Computed values

Formula & Symmetry & Theory & Result \\
\hline
ZnFeTi(PO4)3 & R3c & r²SCAN+U & average QTAIM charge of Zn 1.48 e; average QTAIM charge of Fe 2.07 e; average QTAIM charge of Ti 2.48 e; average QTAIM charge of P 3.90 e; average QTAIM charge of O -1.48 e \\
PF$_{5}$ & I4/m & r²SCAN+rVV10 & B/G ratio 1.40; longitudinal sound velocity v$_{L}$ 4.07 km s⁻¹; shear wave velocity 2.46 km s⁻¹; v$_{m}$ 2.72 km s⁻¹; Debye temperature T$_{D}$ 362 K; amorphous limit of the lattice thermal conductivity 1.0 W/m-K \\